r²SCAN+rVV10 gives the reaction O-H* + SiMe3(OMe) → O-SiMe3* + MeOH (SiMe3(OMe) = methoxytrimethylsilane) on amorphous SiO2 with 4.1 OH per nm² (1.45 nm² cell) (remark: one patch of a glass that a learned potential made; the slab has a lower form) an atoms-in-molecules (AIM) charge of the reacting H atom at the transition state of 0.65 e and an atoms-in-molecules (AIM) charge of the reacting Si atom at the transition state of 3.02 e.